In2 Mo1 O6 [P4₂/mnm, No. 136]
functional: DD-r2SCANH with spin-orbit coupling
lowest direct band-to-band transition energy minus band gap in DD-r2SCANH: 0.00 eV